Computed values

DFT-HSE06 run on V_N defect in the interface region of SiO₂ on GaN(11̄00), 1.7 Å from interface 1 on the GaN side, site with 4 Ga neighbors (remark: one site in one model; this method missed its lab check) finished: 69Ga isotropic hyperfine interaction at the main spin-bearing atom, charge state 0 = 1600.8 MHz
DFT-HSE06 run on V_N defect in the interface region of HfO₂ on GaN(0001), interface 2: N-polar GaN(0001̄) against HfO₂, site 6.2 Å into GaN with 4 Ga neighbours (remark: one site in one model; this method missed its lab check) finished: 69Ga isotropic hyperfine interaction at the main spin-bearing atom, charge state 0 = 900.7 MHz
DFT-HSE06 run on N vacancy near the interface of pseudomorphic Al₀.₅Ga₀.₅N on GaN(0001), 1.6 Å into the GaN from interface 1 (Ga-face (0001) GaN against Al₀.₅Ga₀.₅N), site bonded to 4 Ga (remark: one site in one model; this method missed its lab check) finished: 69Ga isotropic hyperfine interaction at the main spin-bearing atom, charge state +2 = 74.2 MHz
DFT-HSE06 run on Sb_2O≡Ga• centre near the interface of Al₂O₃ on Ga-terminated GaSb(001), d = 0.0 Å into GaSb, measured from interface 1 (Al₂O₃ on the upper, cation-terminated (001) face of GaSb) (remark: one site in one model; this method missed its lab check) finished: 69Ga isotropic hyperfine interaction at the main spin-bearing atom, charge state 0 = 3063.1 MHz